DFT results

| Formula | Symmetry | Theory | Remark | Average electron effective mass [m₀] |
|---|---|---|---|---|
| YScIn<sub>2</sub>N<sub>4</sub> (yttrium scandium indium nitride) | No. 99 | DFT-PBEsol | - | 0.28 |
| NaAuBaSe<sub>2</sub> (sodium gold barium selenide) | No. 13 | AM05 | - | 0.54 |
| ordered InP<sub>0.4</sub>As<sub>0.6</sub> | No. 8 | r2SCAN+D3(BJ)-ATM | - | 0.04 |
| ordered Rb<sub>0.5</sub>K<sub>0.5</sub>TlBr<sub>2</sub> | No. 10 | DFT-r2SCAN | - | 0.45 |
| ordered Sc<sub>0.4</sub>In<sub>0.2</sub>Ga<sub>0.4</sub>N | No. 107 | DFT-r2SCAN | - | 0.13 |
| Cd2Zn2Se3Te | Pm | WC | - | 0.06 |
| Ga<sub>4</sub>Al<sub>3</sub>P<sub>4</sub>As<sub>3</sub> | No. 160 | TASK | doubtful | 0.33 |
| Ca<sub>3</sub>La<sub>3</sub>AsP<sub>2</sub>S<sub>3</sub> | No. 8 | DFT-PBEsol | doubtful | 0.31 |
| K<sub>3</sub>BrCl<sub>2</sub>F<sub>6</sub> | No. 12 | AK13 | doubtful | 3.60 |
| ordered In<sub>0.8</sub>Al<sub>0.2</sub>Sb | No. 119 | TASK | - | 0.04 |
| GeSb<sub>4</sub>STe<sub>6</sub> | No. 164 | DFT (LDA) | doubtful: the gap is so narrow that the bands may be inverted | 0.10 |
| K<sub>7</sub>TaO<sub>6</sub> (potassium tantalum oxide) | No. 146 | DFT-PBEsol | - | 0.52 |